Simulation summary

Formula  Symmetry  Functional  Bulk modulus [GPa]
orthorhombic KO7V3  Pmmn  r²SCAN  36
LiSr2Ga7  C222  r²SCAN  53
trigonal Bi2LiRh  P-3m1  r²SCAN  46
monoclinic BiS6Sb3  P2_1/m  r2SCAN+rVV10  34
hexagonal Cu17Sc2  P6_3/mmc  r²SCAN  141
tetragonal LiNSr  P4_2/mmc  r2SCAN+rVV10  59
orthorhombic CuFe48Sn15  Fmm2  r²SCAN  123
orthorhombic NScZr3  Pmn2_1  r²SCAN  107